Simulation summary

pristine Nb(110) surface, reaction AlMe3 → AlMe2* + Me* (dissociative adsorption), surface cell area 1.23 nm² by r2SCAN+rVV10 => Al-C distance at the transition state (a bond that the reaction breaks) 2.65 Å, lower bound on the transition state's imaginary frequency 214 cm-1
monoclinic ZrO2, nitrogen-for-oxygen substitution complexed with a nitrogen-for-oxygen substitution, charge +3, spin 1/2, on the O site with 3 Zr at a mean 2.09 Å and the O site with 3 Zr at a mean 2.09 Å, about C1 symmetry, nucleus: O with 4 Zr at 2.13 to 2.33 Å, 2.83 Å from the atom with the most spin by DFT-HSE06 => principal ¹⁷O hyperfine value (smallest in size) 0.01 MHz, principal ¹⁷O hyperfine value (middle in size) -0.22 MHz, principal ¹⁷O hyperfine value (largest in size) -7.06 MHz, core-polarization part of the isotropic ¹⁷O hyperfine coupling 1.57 MHz
Zr at the Mo(110)/TaN(0001) coincidence interface with Ta-terminated WC-type TaN, Γ = 1/1.05 atoms/nm², 15:14 interface supercell, twisted by 0.4°, TaN lattice strained 1.4% and -0.7% by RPBE (remark: the same calculation in r2SCAN missed its lab check; an idealized interface, with no sites tried inside the TaN) => Rice-Wang change in the work of separation per solute atom (negative if embrittling) (solute on the TaN fracture surface) -0.05 eV
H-terminated diamond(100)-(2×1), one H per dimer atom, after adsorption of 4.0 HF per nm², surface unit cell of 1.01 nm² by rev-vdW-DF2//r2SCAN+rVV10 (remark: a rebuilt layer, which a real surface needn't reach; r2SCAN+rVV10 missed its lab check on level shifts) => shift of the vacuum level from the unmodified surface (against the potential deep in the slab) 0.80 eV
amorphous ternary oxide containing gallium and zinc in a mole ratio of 1 to 5, O atom (bonded to 1 Ga and 2 Zn; 3.53 Å from the defect) at an O vacancy with one H 2.5 Å away (charge -1; as H on metal; the missing O was bonded to 1 Ga and 3 Zn; the metals nearest to the vacant site are Ga at 1.6 Å, Zn at 1.6 Å, Zn at 1.7 Å, Zn at 2.5 Å and Ga at 3.2 Å) by DFT-r2SCAN (remark: not checked against measurements; a learned potential made the glass; metals trap two of the electrons, and in HSE06 such forms are almost never as stable as charge +1; without the cell's charged background, about 0.2 eV higher per unit of positive charge; with the core hole its sign may differ) => initial-state O 1s binding-energy shift (relative to its element's mean in the defect-free film) -0.43 eV, initial-state O 1s binding-energy shift (relative to the same atom without the defect) -0.35 eV
monoclinic HfO2 (space group P21/c), strontium-for-hafnium substitution complexed with a hydrogen interstitial, charge -1, atom: O with 1 H at 0.97 Å, 2 Hf at 2.10 to 2.20 Å, 1 Sr at 2.35 Å and 1 O at 2.54 Å, 1.0 Å from the defect by PBEsol ΔSCF on r2SCAN geometries (remark: such values missed their lab check) => core-level O 1s binding-energy shift (relative to the same site in the perfect crystal) 1.54 eV, core-level O 1s binding-energy shift (relative to the mean over O's sites in the perfect crystal) 1.30 eV
Si4O5N2 in the amorphous state, reaction Si-O + H2 → Si-H + H-O of one molecule with one Si-O bond, scission of a representative 1.63 Å bond, with 2 O and 2 N around the attacked silicon and 2 Si subtending 152° at the leaving oxygen by PBE0-D3(BJ) on r2SCAN+rVV10 geometries (remark: a learned potential made the glass; the highest of 2 saddles) => calculated gap of the cell at Γ (at the transition state) 5.79 eV
bare (0001) surface of hexagonal La2O3, etch step CH3F(g) → CH3 (on 1 O) + F (on 3 La), with the surface's La-O formed (CH3F breaking its C-F bond), 1.20 nm² supercell by transition-state theory on RPBE//r2SCAN+rVV10 (remark: not checked against measurements) => log10 of the rate of crossing the barrier in s⁻¹ (from the gas at 1 Torr, per free site, 25 °C) -33.3, log10 of the rate of crossing the barrier in s⁻¹ (from the gas at 1 Torr, per free site, 250 °C) -18.0, log10 of the rate of crossing the barrier in s⁻¹ (from the gas at 1 Torr, per free site, 600 °C) -9.6
amorphous indium gallium zinc oxide with an atomic ratio of In:Ga:Zn = 1:3:6, Ga atom (bonded to 4 O and 1 H; to 4 O without the defect; 1.90 Å from the defect) at an O vacancy with one H 4.0 Å away (charge -1; as H on metal; the missing O was bonded to 2 Ga and 2 Zn; the metals nearest to the vacant site are Ga at 1.3 Å, Zn at 1.8 Å, Zn at 2.0 Å, Zn at 3.1 Å and Ga at 3.6 Å) by HSE06 on r2SCAN geometries (remark: such values missed their lab check; a learned potential made the glass; metals trap two of the electrons, and in HSE06 such forms are almost never as stable as charge +1; includes a lasting rearrangement of the glass) => quadrupole coupling C_Q of ⁷¹Ga 14.4 MHz
amorphous In-Ga-Zn oxide (In:Ga:Zn = 1:3:2), H atom (of a hydroxyl; nearest O at 0.970 and 2.24 Å; its O has Zn at 2.00 Å (which has 4 O), Ga at 2.14 Å (5 O), In at 2.46 Å (6 O)) at interstitial H (charge -1; as a hydroxyl; nearest metals Zn at 2.7 Å, Ga at 2.7 Å, Ga at 2.9 Å, In at 2.9 Å and Ga at 3.2 Å) by DFT-r2SCAN (remark: such values missed their lab check, which had only other elements; a learned potential made the glass; metals trap two of the electrons, and in HSE06 such forms are almost never as stable as charge +1) => quadrupole coupling C_Q of ²H 0.286 MHz, field-gradient asymmetry η 0.01
reaction Ti(N(CH3)2)2Cl2* + H* → Ti(N(CH3)2)Cl2* + HN(CH3)2* on Al-terminated γ-TiAl(110) precovered with 6.6 H per nm², 1.37 nm² surface supercell by optB88-vdW//rev-vdW-DF2 (remark: the same calculation in rev-vdW-DF2 missed its lab check on clean surfaces' barriers; the layer rearranges into a lower form than its reference; the layer has a lower arrangement that the search missed; the barrier may be too low, as DFT didn't follow the whole path; DFT didn't follow the whole path) => activation barrier from the separately adsorbed reactants 1.93 eV
gaseous SiHF3, name: trifluorosilane by binary-encounter-Bethe (BEB) theory on G0W0 levels//ωB97X-D3(BJ) (remark: not checked against measurements) => electron energy at the peak of the ionization cross section 110 eV
Re (space group P63/mmc), free-standing (0001) slab, 1.12 nm thick,, at 300 K, for charge transport in the [1-100] direction in a slab of 5 atomic planes by PBEsol on rescaled r2SCAN geometries (remark: not checked against measurements) => ballistic conductance per width 18.9 G₀/nm, ballistic conductance per cross-sectional area 1.31 ×10¹⁵ S/m², ratio to the bulk's ballistic conductance per area 1.14, ratio to the bulk's conductivity (at the same constant relaxation time) 1.29
HCOOH on Ir(111) in the presence of preadsorbed EtCp (1.9 ligands/nm²), 1.61 nm² surface supercell by RPBE//rev-vdW-DF2 (remark: the same calculation in rev-vdW-DF2 missed its lab check on clean surfaces) => adsorption energy (negative if bound) -0.08 eV
bare Au(111) surface, C atom (in C2H6Al; bonded to 3 H and Al; one of 2 alike) of the adsorbed product of the step AlMe3 → AlMe2* + Me*, at a coverage of 0.86/nm² by RPBE ΔSCF on r2SCAN+rVV10 geometries (remark: not checked against measurements; the real surface's full reconstruction is left out; the product may have lower forms) => core-level C 1s binding-energy shift (relative to C bonded to 3 H and Al in gaseous AlMe3, after adding the adsorbate-free surface's work function) -1.60 eV
amorphous indium gallium zinc oxide with an atomic ratio of In:Ga:Zn = 1:1:2, O atom (bonded to 3 In and 1 Zn; 2.86 Å from the defect) at an O vacancy (charge +2; the missing O was bonded to 2 In and 2 Zn; nearest metals Zn at 1.8 Å, In at 2.3 Å, In at 2.3 Å, Zn at 2.8 Å and Ga at 3.3 Å) by LAK on r2SCAN geometries (remark: such values missed their lab check; a learned potential made the glass) => quadrupole coupling C_Q of ¹⁷O -2.07 MHz